* fluorinated cubic bixbyite In2O3(111) with 3.4 bridging F/nm², recoil ejection of F from the surface, PKA: outermost F, 2 F-In bonds to the surface, polar angle 25° from the outward normal, random unblocked azimuth, 1.78 nm² cell, 0 K: r2SCAN molecular dynamics (remark: not checked against measurements; a weaker kick sends it skimming sideways, and might free it in the end; from the kinematics of one elastic head-on hit from behind, so not a sputtering threshold) minimum He ion energy needed to transfer the threshold recoil energy 11.1 eV, minimum Ne ion energy needed to transfer the threshold recoil energy 6.37 eV, minimum Ar ion energy needed to transfer the threshold recoil energy 7.28 eV, minimum Kr ion energy needed to transfer the threshold recoil energy 10.6 eV, minimum Xe ion energy needed to transfer the threshold recoil energy 14.4 eV, incident e⁻ energy at the onset of ejection by direct momentum transfer 52.4 keV
* bare monoclinic WO3(001) slab, recoil ejection of O from the surface, PKA: outermost O with 1 O–W bond to the surface, direction: outward normal, cell: 1.08 nm², temperature: 0 K: r2SCAN molecular dynamics (remark: not checked against measurements; from the kinematics of one elastic head-on hit from behind, so not a sputtering threshold) minimum He ion energy needed to transfer the threshold recoil energy 12.6 eV, minimum Ne ion energy needed to transfer the threshold recoil energy 8.19 eV, minimum Ar ion energy needed to transfer the threshold recoil energy 9.90 eV, minimum Kr ion energy needed to transfer the threshold recoil energy 15.0 eV, minimum Xe ion energy needed to transfer the threshold recoil energy 20.9 eV, incident e⁻ energy at the onset of ejection by direct momentum transfer 55.9 keV
* reconstructed clean monoclinic HfO2(001) after O → 2 Cl replacement at a density of 0.9 per nm², recoil ejection of Cl from the surface, PKA: outermost Cl with 1 Cl–Hf bond to the surface, direction: outward normal, cell: 1.06 nm², temperature: 0 K: r2SCAN molecular dynamics (remark: not checked against measurements; the fragment may still share charge with the slab where its flight was stopped; from the kinematics of one elastic head-on hit from behind, so not a sputtering threshold) minimum He ion energy needed to transfer the threshold recoil energy 17.9 eV, minimum Ne ion energy needed to transfer the threshold recoil energy 7.05 eV, minimum Ar ion energy needed to transfer the threshold recoil energy 6.54 eV, minimum Kr ion energy needed to transfer the threshold recoil energy 7.80 eV, minimum Xe ion energy needed to transfer the threshold recoil energy 9.74 eV, incident e⁻ energy at the onset of ejection by direct momentum transfer 96.3 keV
* F-modified Al(100) (0.8 F nm⁻² added to the bare surface), recoil ejection of F from the surface, fluorine at the very top of the slab, attached through 2 F–Al bonds, recoiling perpendicularly outward, 0 K, 1.27 nm² cell: r2SCAN molecular dynamics (remark: this method missed its lab check on differences between elements' cohesive energies; the fragment may still share charge with the slab where its flight was stopped; from the kinematics of one elastic head-on hit from behind, so not a sputtering threshold) minimum He ion energy needed to transfer the threshold recoil energy 10.0 eV, minimum Ne ion energy needed to transfer the threshold recoil energy 5.78 eV, minimum Ar ion energy needed to transfer the threshold recoil energy 6.61 eV, minimum Kr ion energy needed to transfer the threshold recoil energy 9.58 eV, minimum Xe ion energy needed to transfer the threshold recoil energy 13.1 eV, incident e⁻ energy at the onset of ejection by direct momentum transfer 47.8 keV
* N-modified Mo(110) (1.2 N nm⁻² added to the bare surface), recoil ejection of N from the surface, nitrogen at the very top of the slab, attached through 4 N–Mo bonds, recoiling perpendicularly outward, 0 K, 0.84 nm² cell: r2SCAN molecular dynamics (remark: this method missed its lab check on differences between elements' cohesive energies; from the kinematics of one elastic head-on hit from behind, so not a sputtering threshold) minimum He ion energy needed to transfer the threshold recoil energy 9.80 eV, minimum Ne ion energy needed to transfer the threshold recoil energy 7.00 eV, minimum Ar ion energy needed to transfer the threshold recoil energy 8.81 eV, minimum Kr ion energy needed to transfer the threshold recoil energy 13.8 eV, minimum Xe ion energy needed to transfer the threshold recoil energy 19.4 eV, incident e⁻ energy at the onset of ejection by direct momentum transfer 41.6 keV
* initially clean TiN(100) surface with O added to a coverage of 16.8 × 10¹⁴ cm⁻², recoil ejection of O from the surface, 0.71 nm² slab at 0 K, O launched along the outward normal from 3.24 Å below the top atom, 2 bonds to substrate Ti: r2SCAN molecular dynamics (remark: not checked against measurements; from the kinematics of one elastic head-on hit from behind, so not a sputtering threshold) minimum He ion energy needed to transfer the threshold recoil energy 15.8 eV, minimum Ne ion energy needed to transfer the threshold recoil energy 10.3 eV, minimum Ar ion energy needed to transfer the threshold recoil energy 12.4 eV, minimum Kr ion energy needed to transfer the threshold recoil energy 18.8 eV, minimum Xe ion energy needed to transfer the threshold recoil energy 26.2 eV, incident e⁻ energy at the onset of ejection by direct momentum transfer 69.3 keV
* initially bare amorphous InGaZnO4, then modified (added HF: 3.4 per nm²), recoil ejection of F from the surface, kick along the outward normal to the F atom, which has 1 F-In bond to the surface and lies 0.90 Å below the highest atom, 1.16 nm² cell at 0 K: r2SCAN molecular dynamics (remark: not checked against measurements; the fragment may still share charge with the slab where its flight was stopped; a weaker kick sends it skimming sideways, and might free it in the end; a learned potential made the glass; from the kinematics of one elastic head-on hit from behind, so not a sputtering threshold) minimum He ion energy needed to transfer the threshold recoil energy 10.9 eV, minimum Ne ion energy needed to transfer the threshold recoil energy 6.28 eV, minimum Ar ion energy needed to transfer the threshold recoil energy 7.18 eV, minimum Kr ion energy needed to transfer the threshold recoil energy 10.4 eV, minimum Xe ion energy needed to transfer the threshold recoil energy 14.2 eV, incident e⁻ energy at the onset of ejection by direct momentum transfer 51.7 keV